First-principles data

DFT-PBEsol gives the point defect Ta_Nb (next to 2 C and 4 N) in Hf₂Nb₂CN₃ in Pm, monoclinic (1 in 8) a substitution energy of 0.09 eV. PBE+D3(BJ) gives P substituting for Te in HfTe2 in P-3m1 (1 in 18) a substitution energy of 0.51 eV.